At the r²SCAN+U level, CoCu<sub>2</sub>O<sub>3</sub> (Pmmn) (absolute temperature 300 K) shows a phonon frequency below which 50% of the heat is carried of 65 cm-1 and a phonon frequency below which 90% of the heat is carried of 221 cm-1.

According to r²SCAN and HSE06, chalcopyrite-type AgFeS<sub>2</sub> has an optical dielectric constant of 8.09, an ionic part of the relative permittivity of 3.21, a refr. index of 2.84, a refractive index anisotropy (Δn) of 0.026, a normal-incidence reflectivity from ε<sub>∞</sub> of 0.230 and an α<sub>el</sub> of 13.9 Å³ per formula unit.

At the r²SCAN level, α-BO<sub>7</sub>PZn<sub>3</sub> shows an optical dielectric constant of 3.08, an ionic part of the relative permittivity of 6.63, a refr. index of 1.75, a refractive index anisotropy (Δn) of 0.022, a normal-incidence reflectivity from ε<sub>∞</sub> of 0.075 and an α<sub>el</sub> of 12.8 Å³ per formula unit.

According to r²SCAN, CCuNS (P6<sub>3</sub>mc) has a root mean square atomic displacement (S, ∥ c, 298 K) of 0.100 angstrom and a 298 K rms displacement ⟨u_⊥c²⟩^(1/2) of sulfur atoms of 0.129 angstrom.